Simulation summary

PBEsol on HSE06 geometries predicts that an O vacancy with added Cl (charge +3; 0.5 Å into the amorphous SiO2 from the interface; nearest its centre are Cl at 0.0 Å, O at 1.7 Å and O at 2.4 Å) in a stack of orthorhombic Hf0.5Zr0.5O2(100)/amorphous SiO2 stack (remark: atoms' shifts narrowly missed their lab check; one small model of the interface; the alloy is an ordered stand-in) has a defect-induced initial-state Zr 3d CLS of a single atom at 3.1 Å from the centre of the defect of 0.70 eV, a defect-induced initial-state O 1s CLS of a single atom at 3.2 Å from the centre of the defect of 0.77 eV, a defect-induced initial-state Si 2p CLS of a single atom at 3.2 Å from the centre of the defect of 1.11 eV, a mean initial-state O 1s core-level shift (CLS) in binding energy due to the defect for 2 atoms at 3.3 Å from its centre of 0.67 eV, a defect-induced initial-state O 1s CLS of a single atom at 3.4 Å from the centre of the defect of 0.65 eV and an initial-state O 1s binding-energy shift caused by the defect (one atom 3.5 Å from the defect's centre, the 4th highest in value of 4 sorts there) of 0.63 eV.